* La5AuSn2 (Pbam): r2SCAN+D3(BJ) formation energy -0.79 eV per atom
* BiLaO4 (C2/c): DFT (PBEsol) formation energy -2.04 eV per atom
* MnLiNaBr2Cl2 (Pm): DFT (LDA) (remark: doubtful: it includes the strain energy of another functional's geometry) formation energy -1.45 eV per atom
* BaSrHfS4 (Cmmm): DFT (PBEsol) formation energy -1.93 eV per atom
* SrCaZnAs2 (Cmc21): DFT (r2SCAN) formation energy -1.19 eV per atom
* TaBaNO2 (Imma): hybrid DFT (HSE06) formation energy -2.50 eV per atom
* Ba4C4BrCl (C2): DFT (r2SCAN) formation energy -1.01 eV per atom
* Sr3ZnIn (Cmcm): PET-OMat-S (machine-learned potential) formation energy -0.27 eV per atom
* breyite (CaSiO3) (P-1): hybrid DFT (HSE06) formation energy -3.12 eV per atom; vs experiment: formation enthalpy -1636.8 kJ/mol, or -3.3929 eV/atom (β, 298 K)
* ReSeTe (P-1): rVV10 formation energy -0.16 eV per atom
* Ti3TaSi4 (Cmc2_1): DFT (PBEsol) formation energy -0.78 eV per atom
* VOF (P41212): r2SCAN+D3(BJ) formation energy -2.93 eV per atom
* SrBeSbH (P3m1): hybrid DFT (HSE06) formation energy -0.70 eV per atom
* BiCdKCl6 (P312): MACE-MPA-0 (machine-learned potential) formation energy -1.41 eV per atom
* CdZnK6H10 (I-42m): DFT (PBEsol) formation energy -0.22 eV per atom
* ReMoS4 (Pm), 2D slab, 1-layer: r2SCAN+D3(BJ) formation energy -0.70 eV per atom
* ScSe5 (Cmcm), 2D slab, 1-layer: r2SCAN+rVV10+SOC (remark: doubtful: it includes the strain energy of another functional's geometry) formation energy -0.64 eV per atom
* CuZr4Se4S4 (F-43m): r2SCAN+SOC (remark: doubtful: it includes the strain energy of another functional's geometry) formation energy -1.57 eV per atom
* Ga5AlTi9 (Cm): DFT (PBEsol) formation energy -0.39 eV per atom
* Al3OsU2 (P6_3/mmc): mBEEF (remark: doubtful) formation energy -0.16 eV per atom
* Ga4V2Hf (I4/mmm): DFT (PBEsol) formation energy -0.41 eV per atom
* HAlSeO5 (C2/c): DFT (r2SCAN) formation energy -1.61 eV per atom
* YBiO3 (Pna2_1): DFT (PBEsol) formation energy -2.46 eV per atom
* Sc3RuPd2 (P4/mmm): r2SCAN+rVV10 (remark: doubtful: it includes the strain energy of another functional's geometry) formation energy -0.87 eV per atom
* RhCo5Ni (R3m): DFT (r2SCAN) formation energy 0.03 eV per atom
* Sn4CuAuNi2 (P-3m1): r2SCAN+rVV10 (remark: doubtful: it includes the strain energy of another functional's geometry) formation energy -0.18 eV per atom
* Ga3IrY2 (P6_3/mmc): hybrid DFT (HSE06) (remark: doubtful: it includes the strain energy of another functional's geometry) formation energy -0.88 eV per atom
* InTiHf3 (Cmcm): MACE-MPA-0 (machine-learned potential) formation energy -0.07 eV per atom
* InZnAl4Ga2Co6 (C2/m): vdW-DF2 (remark: doubtful: it includes the strain energy of another functional's geometry) formation energy -0.17 eV per atom
* Pt3PdZr4Ge4 (Pm): WC (remark: doubtful: it includes the strain energy of another functional's geometry) formation energy -1.02 eV per atom
* NiMg2Si (P6_3/mmc): DFT (LDA) (remark: doubtful: it includes the strain energy of another functional's geometry) formation energy -0.33 eV per atom
* Nb5Te4 (I4/m): PET-MAD-S 1.6 (machine-learned potential) formation energy -0.45 eV per atom